First-principles data

Within r²SCAN+rVV10, the reaction C-H* + RuO4 → C-(RuO4·H)* on amorphous SiO2 with 4.1 Si-CH3 per nm² (1.45 nm² cell) (remark: this method missed its lab check on barriers; a lower, reacted state exists; may include the release of crowding strain; one patch of a glass that a learned potential made; the slab may have a lower form) is found to have an Ea from the adsorbed state of 1.38 eV.
The etch step (*Si)2(*SiH)SnF + HF(g) → (*Si)(*SiH)SnF2 + *SiH (HF breaking the Sn-Si back bond; Sn in place of the reacting Si atom) on Si(100)-(2×1):H with one H per dimer atom (lateral cell size: 1.18 nm²) was studied in HSE06-D3(BJ)//r²SCAN+rVV10 (remark: r2SCAN+rVV10 missed its lab check on barriers), where its energy barrier from the adsorbed reactants to the transition state equals 1.75 eV, its relative TS energy (separated reactants = 0) equals 1.19 eV and its reverse barrier equals 1.03 eV.